Computed values

| Formula | Space group | Functional | Remark | Formation energy [eV per atom] |
|---|---|---|---|---|
| tetragonal hafnium iron palladium phosphide (Hf2FePdP2) | No. 115 | MS1 | - | -0.75 |
| orthorhombic sodium aluminum fluoride (Na2AlF5) | No. 71 | PET-MAD-S 1.6 (machine-learned potential) | - | -3.50 |
| rhombohedral Ta5C3P2 | No. 166 | PBEsol | - | -0.79 |
| rhombohedral zirconium tin carbide (Zr5Sn2C3) | No. 166 | HSE06 | - | -0.97 |
| monoclinic rubidium potassium sulfide (RbKS5) | No. 8 | HSE06 | doubtful: it includes the strain energy of another functional's geometry | -0.63 |
| TaNbSi2 | R-3m | r2SCAN | - | -0.14 |
| trigonal InAl3N2P2 | No. 156 | PET-MAD-S 1.6 (machine-learned potential) | - | -0.57 |
| tetragonal hafnium nickel phosphide (Hf4NiP) | No. 124 | BEEF-vdW | - | -0.63 |